Computed values

| compound | space group | case | method | defect formation energy [eV] |
|---|---|---|---|---|
| AuK<sub>2</sub>Br<sub>4</sub> | P4/mmm, No. 123 | neutral point defect V<sub>Au</sub>, 28-site supercell, all Δμ = 0 relative to the elemental phases | DFT (r2SCAN) | 0.38 |